Simulation summary

According to HISS, HfMnCoSn (space group F-43m) has a calculated band gap of 1.21 eV.

According to HSE06+D3, C4H4O2 (space group P2_1, monoclinic) ((001)-plane biaxial strain: +2%) has a calculated band gap of 5.02 eV.

At the MS2 level, PtPd2NiGe4 (space group Pm, monoclinic) (ε_[001] = +1.5%, uniaxial) shows a calculated band gap of 0.00 eV.

At the HSE06+D3 level, dinitrogen monoxide (space group Pnma, orthorhombic) (at 2 GPa) shows a calculated band gap of 7.45 eV.

According to HSE06, Ba3ZrTi2O9 (space group Pmm2, orthorhombic) (at 6 GPa) has a calculated band gap of 3.63 eV.

At the HSE06 level, Co4Pd5PtNi2 (space group P1, triclinic) (P1-ordered, unlike-pair fraction 25%) shows a calculated band gap of 0.00 eV.

At the WC level, Mg2Cd3Se3Te2 (space group R3m, rhombohedral) shows a calculated band gap of 0.40 eV.

In experiments on SnBr2 (Pnma), the band gap is 3.4 eV. According to GW (G₀W₀@r2SCAN), SnBr2 (space group P-3m1) has a calculated band gap of 3.01 eV.